DFT results

- ZnS in R3m, on the lattice of ZnSe: DFT (LDA) calculated Eg (direct) 1.310 eV; vs experimental value: unstrained ZnS (β, F-43m): band gap 3.6 eV (0 K)
- ordered Hf0.75Ti0.25O2 in Immm, orthorhombic: hybrid DFT (HSE06) calculated Eg (direct) 4.265 eV
- ordered Sc0.25Al0.75N in P3m1, trigonal, +0.5% biaxial strain in the (0001) plane: DD-RSH-CAM calculated Eg (direct) 5.074 eV
- YSc2AlN4 in Pmmm, orthorhombic: WC calculated Eg (direct) 0.291 eV
- BaYS2F in P4/mmm: PBEsol0 calculated Eg (direct) 3.858 eV
- aluminium tantalate in F-43m, cubic, on the lattice of AlVO4: hybrid DFT (HSE06) calculated Eg (direct) 6.581 eV
- RbNaTe in P4/nmm, tetragonal: hybrid DFT (HSE06) calculated Eg (direct) 2.756 eV
- YTlS2 in R-3m: DFT (r2SCAN) calculated Eg (direct) 2.933 eV
- SnSb4Se7 in P-3m1: hybrid DFT (HSE06) calculated Eg (direct) 0.294 eV
- Sr2Sc2O5 in C2/m, monoclinic, at 10 GPa: B1WC calculated Eg (direct) 4.856 eV
- pyrite-type platinum pernitride, +0.75% uniaxial strain along [001]: DFT (r2SCAN) calculated Eg (direct) 1.840 eV
- zinc tantalate in Imm2, orthorhombic: DFT (r2SCAN) calculated Eg (direct) 3.462 eV; vs experimental value: ZnTa2O6 (Pbcn): band gap 4.36 eV
- BaPO3 in Fm-3m, cubic: HSE12s calculated Eg (direct) 3.290 eV
- ordered Mg0.5Cd0.5Te in P-4m2, tetragonal, +1.2% biaxial strain in the (001) plane: hybrid DFT (HSE06) calculated Eg (direct) 2.247 eV, strain-induced change in total energy 1.007 meV per atom, ⟨σ∥⟩ (tension positive) 0.471 GPa
- Ag4TiS4 in I-42m: PBE0+SOC calculated Eg (direct) 3.392 eV
- Ca2Si3O8 in C2/m, monoclinic: HISS+SOC calculated Eg (direct) 7.698 eV